Within LAK on r2SCAN geometries, an O atom (bonded to 1 In, 1 Ga and 1 Zn at 1.84 to 2.15 Å) in a-InGaZnO4 obtained at a quenching rate of 270 K ps⁻¹ (defect-free, quenched sample 8) (remark: such values missed their lab check; a learned potential made the glass) is found to have a ¹⁷O QCC (C_Q) of 4.70 MHz.